DFT results

According to r2SCAN on r2SCAN+rVV10 geometries, a surface Si atom (bonded to 3 N, and to N of the adsorbate; 0.4 Å above the adsorbate-free surface's top heavy atom; Si-N 1.69 to 1.82 Å, Si-adsorbate N 1.72 Å) beside reacted Hf(NMe2)4 (split into C6H17HfN3 (on N and Si), H (on N) and C2H6N (on Si)) on clean β-Si₃N₄(101̄0) slab (surface concentration Γ = 0.76 nm⁻²) (remark: other products may be lower) has a ground-state QTAIM charge of Si of 3.08 e and a Si Bader charge (core-hole state, incl. hole charge) of 3.02 e.

At the r2SCAN on r2SCAN+rVV10 geometries level, a surface Si atom (bonded to 3 C, and to F of the adsorbate; level with the adsorbate-free surface's top heavy atom) beside reacted HF (split into F (on Si) and H (on C)) on clean 4H-SiC (112̄0) (surface concentration Γ = 0.93 nm⁻²) (remark: other products may be lower) shows a ground-state QTAIM charge of Si of 2.93 e and a Si Bader charge (core-hole state, incl. hole charge) of 2.25 e.

According to r2SCAN on r2SCAN+rVV10 geometries, a Si atom (in C4H12N2Si; bonded to 2 N, and to 2 Ir of the surface) of reacted SiH2(NMe2)2 (split into C4H12N2Si (on Ir) and 2 × H (on Ir)) on clean Ir(111) (surface concentration Γ = 0.98 nm⁻²) (remark: other products may be lower) has a ground-state QTAIM charge of Si of 2.44 e, a Si Bader charge (core-hole state, incl. hole charge) of 1.45 e and a core-hole-induced increase in the adsorbate's Bader electron count (overestimates CT) of 1.71.

According to r2SCAN on r2SCAN+rVV10 geometries, a surface Si atom (bonded to H and 3 Si; 0.9 Å below the adsorbate-free surface's top heavy atom) beside reacted SOCl2 (split into ClOS (on Si) and Cl (on Si)) on Si(111) slab with every first-layer Si singly terminated by H (surface concentration Γ = 0.87 nm⁻²) (remark: other products may be lower) has a ground-state QTAIM charge of Si of 0.50 e and a Si Bader charge (core-hole state, incl. hole charge) of -0.85 e.